According to optB88-vdW, C1 O1 S1 (space group R3m, no. 160) (pressure: 4.5 GPa) has an atomic volume of 16 Å^3/atom. At the SevenNet-0 (machine-learned potential) level, LiTlTiF6 (space group P312) shows an atomic volume of 17 Å^3/atom.